Calculated properties

r²SCAN run on am-InGaZnO4, Ga atom (bonded to 4 O; 3.97 Å from the defect) at interstitial H (charge +1; as a hydroxyl; nearest metals Zn at 2.2 Å, Zn at 2.4 Å, Zn at 2.7 Å, In at 2.7 Å and In at 2.9 Å) (remark: such values missed their lab check; a learned potential made the glass) finished: quadrupole coupling C_Q of ⁷¹Ga = 7.5 MHz, field-gradient asymmetry η = 0.74